First-principles data

Formula	Symmetry	Case	Theory	Remark	Work function [eV]
WMoCr	P4/nmm, No. 129	(1 0 0) surface, thickness t = 6.1 Å	PBEsol	-	4.11
FeCoSi	Pnma, No. 62	(0 1 0) surface, thickness t = 3.7 Å	r2SCAN	-	4.58
TaFeTe₂	P3m1, No. 156	sheet, number of layers: 1	PBEsol+SOC	doubtful	4.37
Pd6NiIn5	Immm	(001) surface, 19.4 Å film	BEEF-vdW	-	4.54